When an O dangling bond (backed by two Hf) with Cl in place of the O near the interface of amorphous HfO2 on monolayer MoS2 (1.2 Å into the amorphous HfO2 from interface 1) is calculated with HSE06+D3(BJ) (remark: one site in one model; not checked against measurements), the passivation reaction energy (negative if exothermic) exchanging atoms with Cl2 molecules and O2 molecules (Fermi level at mid-gap of monolayer MoS2) is -0.54 eV. We ran r²SCAN on an O dangling bond (backed by one Si) with Cl in place of the O near the interface of SiO2 on Si0.75Ge0.25(001) strained to Si (5.4 Å into the amorphous SiO2 from interface 1) (remark: one site in one model; not checked against measurements) and found that its ΔE of passivation with Cl2 and O2 molecular references at E_F = E_midgap(Si0.75Ge0.25), negative = exothermic is -0.24 eV.